Calculations on the Au_Si defect in zinc-blende Si0.5Ge0.5 (an ordered alloy, charge +1, spin 1, about C1 symmetry) with PBEsol on HSE06 geometries (remark: the ground state is unsure) yield a combined contribution of all gold atoms to the net spin magnetisation of 0.26 electrons, a combined contribution of all germanium atoms to the net spin magnetisation of 1.08 electrons and a combined contribution of all silicon atoms to the net spin magnetisation of 0.66 electrons.